Rh₅Mo₄W (P4/mmm, tetragonal), Pd on the Rh site (site 3 of 3), x_Pd = 20% by GGA-PBEsol -> mean density of states in a window of roughly ±0.4 eV centred on EF 0.683 states/eV per atom
L21 AlCo₂Mn, Sb on the Co site, 1-in-16 replacement by GGA-PBEsol -> mean density of states in a window of roughly ±0.4 eV centred on EF 0.558 states/eV per atom, spin polarization P close to the Fermi level 59.45 %, net magnetic moment of the simulation cell (spin only) 34 μ_B, maximum site-projected spin moment 2.720 μ_B